With DFT-r2SCAN, we obtain for SrPdCuSb2 (P4/nmm) an EFG Vzz (Sr) of 2.48 ×10²¹ V/m², a ηQ(Sr) of 0.00, a magnitude of CQ(Sr) of 18.3 MHz, a highest Sr NQR frequency of 3.05 MHz, an EFG Vzz (Pd) of -4.75 ×10²¹ V/m² and a ηQ(Pd) of 0.00.